Calculated properties

Within RPBE ΔSCF on r2SCAN+rVV10 geometries, a Ru atom (bonded to 7 C, and to 2 Al and Ru of the surface) of intact adsorbed (2,4-dimethylpentadienyl)(ethylcyclopentadienyl)ruthenium on bare RuAl (110) substrate (at a coverage of 1.00/nm²) (remark: not checked against measurements; partly dissociated, with a bond stretched by over 18%; less sure for a transition metal in a compound) is found to have a core-level Ru 3d5/2 binding-energy shift (relative to Ru bonded to 10 C in gaseous Ru(EtCp)(dmpd), after adding the adsorbate-free surface's work function) of -1.08 eV.

Within RPBE ΔSCF on r2SCAN+rVV10 geometries, a Ru atom (bonded to 4 O) of intact adsorbed RuO4 on clean (111) surface of aluminum (at a coverage of 0.91/nm²) (remark: not checked against measurements; at best metastable, as a reacted form is lower; less sure for a transition metal in a compound) is found to have a Ru 3d5/2 BE shift from Ru with 4 bonded O neighbors in RuO4 vapor (WF of the adsorbate-free surface added) of -9.09 eV.